{"compound": "elementary step CNH* → CN* + H* on Si-terminated MoSi2(10-11) (hexagonal phase)", "method": "harmonic transition-state theory on r2SCAN+rVV10//rev-vdW-DF2", "remark": "the same calculation in rev-vdW-DF2 missed its lab check on barriers", "log10(k1/s⁻¹), forward step, T = 200 °C": 1.3, "log10(k1/s⁻¹), forward step, T = 300 °C": 3.4, "log10(k1/s⁻¹), forward step, T = 400 °C": 4.9}
{"compound": "reaction CHC* → CH* + C* on Ru(0001) precovered with 3.9 CO per nm²", "system": "simulation cell of 1.02 nm² in the surface plane", "method": "harmonic transition-state theory on rev-vdW-DF2", "remark": "this method missed its lab check on clean surfaces' barriers", "log10(k1/s⁻¹), forward step, T = 200 °C": 1.5, "log10(k1/s⁻¹), forward step, T = 300 °C": 3.5, "log10(k1/s⁻¹), forward step, T = 400 °C": 4.9, "log10 kb (s⁻¹ per site, unit coverages) at 300 °C": 2.3}